First-principles data

Calculations on the reaction Ga(C2H5)3(g) → Ga(C2H5)2* + C2H5* (dissociative adsorption; Ga(C2H5)2 goes to the Si rest atom and C2H5 to the Si adatom) at an adatom and the nearest rest atom (bare Si and bare Si) on clean Si(111)-2×2 with adatoms (1.54 nm² cell) with rev-vdW-DF2//r2SCAN+rVV10 (remark: r2SCAN+rVV10 missed its lab check on barriers) yield an activation barrier relative to the adsorbed state of 0.25 eV, a ΔE_TS with reactants at infinite separation as reference of -1.08 eV and a reverse barrier of 1.50 eV. With HSE06-D3(BJ)//r2SCAN+rVV10 with a ωB97M-V cluster correction, we obtain for the etch step (*C)3CH + H2O(g) → (*C)2CH(OH) + *CH (H2O breaking the C-C back bond) on diamond(111) fully capped with H (one H per top C, 1.0 ML) (supercell cross-section 0.88 nm²) (remark: r2SCAN+rVV10 missed its lab check on barriers) an activation barrier relative to the adsorbed reactants of 6.74 eV, a saddle-point energy relative to the separated-reactant asymptote of 6.64 eV, a reverse barrier of 1.21 eV and an overall activation energy (maximum energy increase from any state to any subsequent state) of 6.74 eV. With HSE06-D3(BJ)//r2SCAN+rVV10 with a CCSD(T) cluster correction, we obtain for the etch step (*Ge)SiH2Cl + HF(g) → *GeH + SiH2ClF(g) (HF breaking the last Si-Ge back bond) on Ge(111), with one H on each top Ge atom (1.25 nm² cell) (remark: r2SCAN+rVV10 missed its lab check on barriers) an activation barrier relative to the adsorbed reactants of 1.81 eV, a saddle-point energy relative to the separated-reactant asymptote of 1.63 eV and a reverse barrier from the adsorbed products of 2.75 eV. With r2SCAN+rVV10, we obtain for the reaction H2(g) + Cl* → H* + HCl(g) (exchange with a surface group; the molecule's H atom bonds to the surface group's Cl atom, and the rest of the molecule stays on the surface) at a surface In atom at the trench's edge on otherwise clean InAs(001)-β2(2×4) (a neighbouring As bears H, 2.96 nm² cell) (remark: not checked against measurements) an activation barrier relative to the adsorbed state of 1.04 eV, a ΔE_TS with reactants at infinite separation as reference of 0.97 eV, a reverse barrier from the adsorbed products of 0.03 eV and an effective energy barrier including the desorption step (largest climb from any state to any later state) of 1.32 eV.